NaZnAuS2 [Pccm] by r2SCAN+rVV10 => net magnetic moment 0.00 μB/atom
Na2LiCuMo2O8 [C2/m] by r2SCAN => density 4.06 g/cm³, energy above competing phases 45 meV/atom, cohesive energy 4.99 eV/atom
BiRa3O3Br3 [Pnma] by HSE06 => calculated least direct gap 5.03 eV
Mo2O5 [P21/m] by r2SCAN+U => density 4.17 g/cm³, energy above competing phases 35 meV/atom
Bi2LaO4Br [P4/mmm] by HSE06 => calculated band gap 2.01 eV
Al2CaSi2 [P-3m1], spin-unpolarized by r2SCAN => formation energy -0.36 eV/atom
Ni2BeH [I-4m2] by r2SCAN => density 6.83 g/cm³, cohesive energy 4.06 eV/atom, states at Fermi level 0.357 per eV per atom
MoCr3Li4O8 [R-3m] by HSE06 => largest atomic moment 2.44 μB, magnetisation 0.00 T
Rh4CaAs3 [P4/mmm] by r2SCAN => formation energy -0.74 eV/atom
sphalerite zinc telluride by DD-RSH-CAM with spin-orbit coupling => calculated band gap 2.50 eV; vs lab value: band gap = 2.26 eV (cubic, 300 K)
cubic thallium manganese chloride by HSE06 => narrowing of the HSE06 gap on aligning the spins 1.35 eV, HSE06 gap with parallel spins 3.64 eV
MnLa2N3 [Immm] by r2SCAN => formation energy -1.28 eV/atom
Gd2Ba7O10 [R-3m] by HSE06 => calculated band gap 3.38 eV
Ir2RhMn [P4/mmm] by PBE => largest atomic moment 2.54 μB, magnetisation 0.00 T, size of the spin polarisation at Fermi level 0.0 %, lead of parallel spins over the best other order -299 meV per magnetic atom
BeCuS2 [I-42d] by a learned potential, on a structure that the potential relaxed and DFT didn't => volume by a learned potential, on a structure that it relaxed and DFT didn't 15.72 Å³ per atom, formation energy by a learned potential, on a structure that it relaxed and DFT didn't -0.652 eV per atom, energy above rivals by a learned potential, on a structure that it relaxed and DFT didn't 133 meV per atom
LiRhTiO4 [Pmn21], no spin by r2SCAN => formation energy -2.22 eV/atom
ZnLa2Si2 [P63/mmc] by r2SCAN => formation energy -0.67 eV/atom
hexagonal zirconium monoxide by HSE06 => calculated band gap 0.00 eV
AlLaLi [Imma] by r2SCAN => largest atomic moment 0.07 μB, magnetisation 0.04 T, size of the spin polarisation at Fermi level 12 %, lead of parallel spins over the best other order 8 meV per magnetic atom
Rh6Pa2B [P-3m1] by r2SCAN => density 13.04 g/cm³, energy above competing phases 106 meV/atom, cohesive energy 6.60 eV/atom, states at Fermi level 0.59 per eV per atom
V6ReHg [Pm-3] by r2SCAN => volume 14.2 Å³/atom
Mn3Cu4O8 [P2/m] by PBEsol => net magnetic moment 0.48 μB/atom
SFMO [Fm-3m] by r2SCAN => calculated band gap 0.00 eV; vs lab value: Sr2FeMoO6 (double perovskite, P4/mmm): band gap = 0 eV (metallic, no gap)
Mo2CaO7 [Cmme] by r2SCAN => density 3.63 g/cm³, energy above competing phases 43 meV/atom, cohesive energy 5.76 eV/atom